MgInAlO<sub>4</sub> (magnesium indium aluminum oxide) (P4<sub>1</sub>22, No. 91) by r²SCAN (remark: signs depend on the cell's orientation) => piezoelectric stress coefficient (e14) -0.01 C/m²
CuMnSnS4 (Imma), at 300 K by r²SCAN => frequency below which heat is carried in 100 nm grains (50%) 55 cm-1, frequency below which heat is carried in 100 nm grains (90%) 152 cm-1
Zn<sub>2</sub>SnS<sub>4</sub> (zinc tin sulfide) (I-42m, No. 121) by r²SCAN (remark: without LO-TO splitting) => highest zone-center phonon frequency 350 cm-1
Ag<sub>2</sub>Sc<sub>2</sub>HfS<sub>6</sub> (silver scandium hafnium sulfide) (P-31m, No. 162) by r²SCAN => mean longitudinal polar phonon 33 meV